Simulation summary

Calculations on tantalum tungsten molybdenum selenide (TaW2MoSe8) (space group P3m1) with GFN1-xTB (tight binding) yield a DOS within ~0.4 eV of E_F of 0.293 states/eV per atom. With r2SCAN meta-GGA, we obtain for zirconium iron germanide (Zr2Fe3Ge) (space group P6_3/mmc) (opposite spins on successive (0001) layers) a DOS within ~0.4 eV of E_F of 0.674 states/eV per atom and a maximum local spin moment of 2.340 μ_B. Calculations on CrTi6C4Nb (space group P-6m2) with r2SCAN meta-GGA yield a DOS within ~0.4 eV of E_F of 0.467 states/eV per atom, a spin polarisation near the Fermi level of 2.00 % and a maximum local spin moment of 3.289 μ_B. With DFT (PBE), we obtain for Pt4B3 (space group C2/c) a DOS within ~0.4 eV of E_F of 0.231 states/eV per atom.